amorphous-phase InGaZnO₄, O atom (bonded to 1 In and 2 Ga; 3.05 Å from the defect) at an O vacancy (charge +2; the missing O was bonded to 1 In, 1 Ga and 2 Zn; nearest metals Ga at 2.0 Å, Zn at 2.1 Å, Zn at 2.2 Å, In at 2.4 Å and Ga at 3.5 Å); LAK on r2SCAN geometries (remark: such values missed their lab check; a learned potential made the glass); C_Q(¹⁷O): 4.64 MHz